First-principles data

Calculations on a Ga atom (bonded to 4 O; 3.48 Å from the defect) at an O vacancy (charge +2; the missing O was bonded to 1 In, 1 Ga and 1 Zn; nearest metals In at 2.2 Å, Zn at 2.7 Å, Ga at 2.8 Å, Zn at 3.0 Å and Zn at 3.2 Å) in InGaZnO4 in a low-density amorphous state at 5.24 g/cm³ with r2SCAN (remark: such values missed their lab check; a learned potential made the glass) yield a ⁷¹Ga quadrupolar coupling constant C_Q of 16.9 MHz and an EFG tensor asymmetry of 0.27.